DFT results

Compound & Space group & Case & Functional & Remark & Specific surface energy [J/m2] \\
\hline
Mn3Fe9Rh(01-2) surface & P1, No. 1 & - & r²SCAN & - & 2.42 \\
Fe2Al(01-12) surface & P-3m1, No. 164 & - & r²SCAN & - & 2.31 \\
Ni2As & P-62m & (11-21) surface, no spin & r²SCAN & - & 0.92 \\
CaBeSi2N4(112) surface & I-4, No. 82 & - & r²SCAN & may be polar & 1.30 \\
TlMgCl3(011) surface & Pnma, No. 62 & - & r²SCAN+rVV10 & - & 0.47 \\
Mg2IrGe2(001) surface & C2/m, No. 12 & - & r²SCAN & - & 0.90 \\
ordered Mg0.75Zn0.25O(110) surface & Pm-3m, No. 221 & - & r²SCAN & - & 1.61 \\
Zr5AlSb3(21-30) surface & P6_3/mcm, No. 193 & - & r²SCAN & - & 1.41 \\
CaNbO4(221) surface & P-1, No. 2 & - & r²SCAN & - & 0.75 \\
CaPtCu(101) surface & Imma, No. 74 & - & GGA-PBEsol & - & 1.22 \\
ordered Ba0.5Sr0.4375Ca0.0625TiO3(001) surface & I4mm, No. 107 & - & r²SCAN & may be polar & 1.07 \\
SrGa2O4 & Ama2 & (211) surface & r²SCAN & - & 1.19 \\
Ba7Sr8CrO16(20-3) surface & C2/m, No. 12 & - & r²SCAN & - & 0.62 \\
CsTeSe3(001) surface & P2_1/c, No. 14 & - & r²SCAN+rVV10 & - & 0.27 \\
Y2Ru(100) surface & I4/mcm, No. 140 & - & r²SCAN & - & 0.90 \\
ordered Sc0.5Al0.5N(120) surface & Pmc2_1, No. 26 & - & r²SCAN & - & 1.79 \\
Sc3CuAl3Ge2(11-20) surface & P-62m, No. 189 & - & r²SCAN & - & 1.33 \\
Gd4Ga2O9(001) surface & P2_1/c, No. 14 & - & r²SCAN & - & 1.12 \\
LaMgNi8B2(10-10) surface & P6/mmm, No. 191 & without spin polarization & r²SCAN & - & 1.98 \\
Y2SiTe(10-17) surface & R-3m, No. 166 & - & r²SCAN+rVV10 & - & 0.99 \\
ordered Ga0.25Al0.75N(011) surface & Pm, No. 6 & - & r²SCAN & - & 2.28 \\
Sc3GeN2(10-10) surface & P6_3/mmc, No. 194 & - & r²SCAN & - & 1.38 \\
HfPdGe(113) surface & P2_1/m, No. 11 & - & r²SCAN & - & 1.70 \\
Mg2RhGe2 & C2/m & (001) surface & r²SCAN & - & 0.95 \\